(101) face of alpha-cristobalite SiO2 with 2.4 O-bound trimethylsilyl groups and 2.4 OH groups per square nanometre, C atom (in a molecule with no bond to the surface; bonded to 3 H and C; C-C 1.53 Å) of intact adsorbed 2,2,6,6-tetramethyl-3,5-heptanedione (enol), θ = 0.61 nm⁻² by HSE06 ΔSCF on r2SCAN+rVV10 geometries (remark: not checked against measurements; one of several forms of this termination) → core-level C 1s binding-energy shift (relative to C bonded to 3 H and C in gaseous Hthd, a mean over 3 such atoms) -0.86 eV
amorphous Al2O3 with a surface OH density of 7.2 nm⁻², C atom (bonded to 2 H, O and C; one of 3 alike) of intact adsorbed (3-aminopropyl)triethoxysilane, θ = 0.45 nm⁻² by HSE06 ΔSCF on r2SCAN+rVV10 geometries (remark: not checked against measurements; one small patch, and a learned potential made the glass; the surface is metastable, as it has a lower form) → core-level C 1s binding-energy shift (relative to C bonded to 2 H, O and C in gaseous APTES) -0.07 eV
bare anatase TiO2(101), C atom (bonded to 2 C and F; one of 2 alike) of intact adsorbed hexafluorobutadiene, coverage 0.86 per nm² by HSE06 ΔSCF on r2SCAN+rVV10 geometries (remark: not checked against measurements; at best metastable, as a reacted form is lower) → core-level C 1s binding-energy shift (relative to C bonded to 2 C and F in gaseous C4F6) -0.61 eV
baddeleyite (zirconium(IV) oxide), C-H pair (C_O–H_i), charge +3, on the O site with 3 Zr at 2.05 to 2.16 Å, atom: C with 1 H at 1.09 Å, 2 O at 1.44 to 1.46 Å and 3 Zr at 2.24 to 2.77 Å, part of the defect by r2SCAN ΔSCF (remark: such values missed their lab check; less sure, as charge may have moved towards the hole) → core-level C 1s binding-energy shift (relative to interstitial C at charge +4) -5.21 eV, final-state (screening) part of the C 1s shift (relative to interstitial C at charge +4) -0.61 eV
clean β-Si3N4(0001) surface, C atom (bonded to 3 H and N; C-N 1.45 Å; one of 3 alike) of intact adsorbed Zr(NEtMe)4, θ = 0.67 nm⁻² by r2SCAN ΔSCF on r2SCAN+rVV10 geometries (remark: not checked against measurements; the surface is metastable, as it has a lower form; partly dissociated, with a bond stretched by over 18%) → core-level C 1s binding-energy shift (relative to C bonded to 3 H and N in gaseous Zr(NEtMe)4, a mean over 4 such atoms) 0.43 eV, initial-state part of the C 1s shift (relative to C bonded to 3 H and N in gaseous Zr(NEtMe)4, a mean over 4 such atoms) 1.45 eV, final-state (screening) part of the C 1s shift (relative to C bonded to 3 H and N in gaseous Zr(NEtMe)4, a mean over 4 such atoms) -1.02 eV
amorphous Ta2O5 with a surface OH density of 4.7 nm⁻², C atom (in C9H17N2Zr; bonded to H, 2 C and Zr; one of 5 alike) of the adsorbed product of the step O-H* + ZrCp(NMe2)3 → O-Zr(C5H5)(NMe2)2* + HNMe2, θ = 0.79 nm⁻² by PBEsol ΔSCF on r2SCAN+rVV10 geometries (remark: not checked against measurements; one small patch, and a learned potential made the glass; the surface is metastable, as it has a lower form; the product may have lower forms) → core-level C 1s binding-energy shift (relative to C bonded to H, 2 C and Zr in gaseous ZrCp(NMe2)3) -0.29 eV
bare GaAs(110), C atom (bonded to 3 H and Pt; C-Pt 2.06 Å; one of 2 alike) of intact adsorbed Pt(MeCp)Me3, coverage 0.74 per nm² by PBEsol ΔSCF on r2SCAN+rVV10 geometries (remark: not checked against measurements; partly dissociated, with a bond stretched by over 18%; a charge-transfer final state, so the main line may lie higher) → core-level C 1s binding-energy shift (relative to C bonded to 3 H and Pt in gaseous Pt(MeCp)Me3) -0.92 eV
hydroxylated (111) surface of bixbyite-type Y2O3 with a bridging OH coverage of 3.1 nm⁻², C atom (in C5HF6O2; bonded to H and 2 C) of reacted hexafluoroacetylacetone (enol) (split into C5HF6O2 (on Y) and H (on O)), θ = 0.52 nm⁻² by PBEsol ΔSCF on r2SCAN+rVV10 geometries (remark: not checked against measurements; other products may be lower; less sure, as electrons probably drifted into a level that the hole pulls down) → core-level C 1s binding-energy shift (relative to C bonded to H and 2 C in gaseous Hhfac) -2.50 eV
hydroxylated monoclinic HfO2(-111), with 2.3 terminal OH and 2.3 bridging OH per nm², C atom (in C6H14O2Ti; bonded to H, O and 2 C; C-O 1.45 Å, C-C 1.52 Å) of the adsorbed product of the step O-H* + O-Ti(OiPr)3* → (O)2Ti(OiPr)2* + iPrOH (earlier: Ti(OiPr)4 binds at O-H and loses OiPr as iPrOH), coverage 0.76 per nm² by PBEsol ΔSCF on r2SCAN+rVV10 geometries (remark: not checked against measurements; the product may have lower forms) → core-level C 1s binding-energy shift (relative to C bonded to H, O and 2 C in gaseous Ti(OiPr)4) -0.94 eV
clean β-Ga2O3(010) surface, C atom (in C2H6Ga; bonded to 3 H and Ga; C-Ga 1.94 Å) of reacted GaMe3 (split into C2H6Ga (on O) and CH3 (on Ga)), θ = 0.73 nm⁻² by r2SCAN ΔSCF on r2SCAN+rVV10 geometries (remark: not checked against measurements; the surface is metastable, as it has a lower form; other products may be lower) → core-level C 1s binding-energy shift (relative to C bonded to 3 H and Ga in gaseous GaMe3) -0.25 eV, initial-state part of the C 1s shift (relative to C bonded to 3 H and Ga in gaseous GaMe3) 0.82 eV, final-state (screening) part of the C 1s shift (relative to C bonded to 3 H and Ga in gaseous GaMe3) -1.07 eV
Ru(0001)-p(2×2)-O (θ = 1/4, hcp sites), C atom (bonded to 3 F and C; one of 2 alike) of intact adsorbed hexafluoroacetylacetone (enol), θ = 0.99 nm⁻² by r2SCAN ΔSCF on r2SCAN+rVV10 geometries (remark: not checked against measurements) → core-level C 1s binding-energy shift (relative to C bonded to 3 F and C in gaseous Hhfac, a mean over 2 such atoms, after adding the adsorbate-free surface's work function) -2.49 eV, initial-state part of the C 1s shift (relative to C bonded to 3 F and C in gaseous Hhfac, a mean over 2 such atoms, after adding the adsorbate-free surface's work function) -0.11 eV, final-state (screening) part of the C 1s shift (relative to C bonded to 3 F and C in gaseous Hhfac, a mean over 2 such atoms, after adding the adsorbate-free surface's work function) -2.38 eV
Si0.5Ge0.5(100)-(2×1) with the dangling bond of every dimer atom saturated by one Cl, C atom (in CH3; bonded to 3 H, and to Si of the surface) of reacted AlMe3 (split into C2H6AlCl (with Cl from the slab, on Cl) and CH3 (on Si)), θ = 0.82 nm⁻² by r2SCAN ΔSCF on r2SCAN+rVV10 geometries (remark: not checked against measurements; one random arrangement of the alloy; other products may be lower) → core-level C 1s binding-energy shift (relative to C bonded to 3 H and Al in gaseous AlMe3) -0.27 eV, initial-state part of the C 1s shift (relative to C bonded to 3 H and Al in gaseous AlMe3) 1.81 eV, final-state (screening) part of the C 1s shift (relative to C bonded to 3 H and Al in gaseous AlMe3) -2.08 eV
Mo(110), with half a layer of O in threefold hollows (2×1), C atom (in C12H10Co2O6; bonded to H, C and 2 Co) of reacted dicobalt hexacarbonyl tert-butylacetylene (rearranged), coverage 0.55 per nm² by r2SCAN ΔSCF on r2SCAN+rVV10 geometries (remark: not checked against measurements; other products may be lower) → core-level C 1s binding-energy shift (relative to C bonded to H, C and 2 Co in gaseous CCTBA, after adding the adsorbate-free surface's work function) -1.10 eV, initial-state part of the C 1s shift (relative to C bonded to H, C and 2 Co in gaseous CCTBA, after adding the adsorbate-free surface's work function) 0.98 eV, final-state (screening) part of the C 1s shift (relative to C bonded to H, C and 2 Co in gaseous CCTBA, after adding the adsorbate-free surface's work function) -2.08 eV
bare TiN(100), C atom (bonded to H and 2 C; one of 4 alike) of intact adsorbed benzotriazole, coverage 0.86 per nm² by r2SCAN ΔSCF on r2SCAN+rVV10 geometries (remark: not checked against measurements) → core-level C 1s binding-energy shift (relative to C bonded to H and 2 C in gaseous benzotriazole, a mean over 4 such atoms, after adding the adsorbate-free surface's work function) -3.36 eV, initial-state part of the C 1s shift (relative to C bonded to H and 2 C in gaseous benzotriazole, a mean over 4 such atoms, after adding the adsorbate-free surface's work function) -0.39 eV, final-state (screening) part of the C 1s shift (relative to C bonded to H and 2 C in gaseous benzotriazole, a mean over 4 such atoms, after adding the adsorbate-free surface's work function) -2.97 eV
clean (100) surface of silicon with p(2×2) ordering of buckled dimers, C atom (in C6H16NSi; bonded to H, 2 C and N; one of 2 alike) of reacted SiH3(NiPr2) (split into C6H16NSi (on Si) and H (on Si)), θ = 0.85 nm⁻² by PBEsol ΔSCF on r2SCAN+rVV10 geometries (remark: not checked against measurements; other products may be lower) → core-level C 1s binding-energy shift (relative to C bonded to H, N and 2 C in gaseous SiH3(NiPr2)) -0.15 eV
bare Pt(111), C atom (in C4H10AlO; bonded to 3 H and C; one of 2 alike) of the adsorbed product of the step AlMe2(OiPr) → AlMe(OiPr)* + Me*, coverage 0.94 per nm² by r2SCAN ΔSCF on r2SCAN+rVV10 geometries (remark: not checked against measurements; the program warned about the relaxation's electronic state; the product may have lower forms) → core-level C 1s binding-energy shift (relative to C bonded to 3 H and C in gaseous AlMe2(OiPr), after adding the adsorbate-free surface's work function) -0.55 eV, initial-state part of the C 1s shift (relative to C bonded to 3 H and C in gaseous AlMe2(OiPr), after adding the adsorbate-free surface's work function) 1.25 eV, final-state (screening) part of the C 1s shift (relative to C bonded to 3 H and C in gaseous AlMe2(OiPr), after adding the adsorbate-free surface's work function) -1.80 eV
pristine tantalum (110) substrate, C atom (in CH3; bonded to 3 H, and to 3 Ta of the surface; one of 2 alike) of the adsorbed product of the step AlMe2* → AlMe* + Me* (earlier: AlMe3 monomer dissociates at its bond to Me), θ = 0.81 nm⁻² by PBEsol ΔSCF on r2SCAN+rVV10 geometries (remark: not checked against measurements; the product may have lower forms) → core-level C 1s binding-energy shift (relative to C bonded to 3 H and Al in gaseous AlMe3, after adding the adsorbate-free surface's work function) -0.47 eV
bare W(110), C atom (in C5H13O2Si; bonded to 2 H, C and Si) of reacted Si(nPr)(OMe)3 (split into C5H13O2Si (on W) and CH3O (on W)), coverage 0.67 per nm² by PBEsol ΔSCF on r2SCAN+rVV10 geometries (remark: not checked against measurements; other products may be lower) → core-level C 1s binding-energy shift (relative to C bonded to 2 H, C and Si in gaseous Si(nPr)(OMe)3, after adding the adsorbate-free surface's work function) -0.63 eV
Si2N2O (disilicon dinitride oxide) [#36], C-vacancy pair (C_N–V_N), charge +2, atom: C with 3 Si at 1.70 to 1.81 Å, part of the defect by r2SCAN ΔSCF (remark: such values missed their lab check) → core-level C 1s binding-energy shift (relative to C on N's site at charge -1) 3.09 eV, initial-state part of the C 1s shift (relative to C on N's site at charge -1) 3.49 eV, final-state (screening) part of the C 1s shift (relative to C on N's site at charge -1) -0.40 eV
4H-carborundum, Al-C pair (Al_Si–C_i), 4H polytype, charge +1, on the Si site with 4 C at 1.89 to 1.90 Å and the C site with 4 Si at 1.89 Å, atom: C with 1 C at 1.25 Å, 1 Si at 1.81 Å and 1 Al at 2.04 Å, part of the defect by PBEsol ΔSCF on r2SCAN geometries (remark: such values missed their lab check; less sure, as charge may have moved towards the hole) → core-level C 1s binding-energy shift (relative to the mean over C's sites in the perfect crystal) 1.64 eV
TaN(100) (cubic, clean, distorted), C atom (bonded to H, N and 2 C; one of 2 alike) of intact adsorbed SiH3(NiPr2), θ = 0.65 nm⁻² by RPBE ΔSCF on r2SCAN+rVV10 geometries (remark: not checked against measurements; the thin slab distorts; the surface is metastable, as it has a lower form; the slab is probably too thin, so it may be 0.4 eV off; at best metastable, as a reacted form is lower; the hole is probably overscreened in this small cell) → core-level C 1s binding-energy shift (relative to C bonded to H, N and 2 C in gaseous SiH3(NiPr2), after adding the adsorbate-free surface's work function) -1.52 eV
clean AlN(10-10), C atom (in C4F3; bonded to F and C, and to Al of the surface) of reacted hexafluorobutadiene (split into 3 × F (on Al) and C4F3 (on Al and N)), θ = 1.08 nm⁻² by PBEsol ΔSCF on r2SCAN+rVV10 geometries (remark: not checked against measurements; other products may be lower) → core-level C 1s binding-energy shift (relative to C bonded to 2 F and C in gaseous C4F6) -5.56 eV
ordered Hf0.5Zr0.5O2 [#7], C-Y pair (C_O–Y_Hf), polar orthorhombic phase, Hf and Zr in alternate (001) planes, charge -1, on the O site with 2 Hf at 2.12 to 2.24 Å and 2 Zr at 2.15 to 2.26 Å, atom: C with 1 O at 1.58 Å, 1 Hf at 2.12 Å, 2 Zr at 2.12 to 2.32 Å and 1 Y at 2.45 Å, part of the defect by r2SCAN ΔSCF (remark: such values missed their lab check) → core-level C 1s binding-energy shift (relative to C on O's site at charge -2) 2.56 eV, initial-state part of the C 1s shift (relative to C on O's site at charge -2) 2.28 eV, final-state (screening) part of the C 1s shift (relative to C on O's site at charge -2) 0.28 eV
bare diamond(100), with symmetric dimers (2×1), C atom (in CH2AlCl; bonded to 2 H and Al, and to C of the surface) of reacted AlMe2Cl (split into CH2AlCl (on C), CH3 (on C) and H (on C)), coverage 0.99 per nm² by HSE06 ΔSCF on r2SCAN+rVV10 geometries (remark: not checked against measurements; other products may be lower) → core-level C 1s binding-energy shift (relative to C bonded to 3 H and Al in gaseous AlMe2Cl) -0.59 eV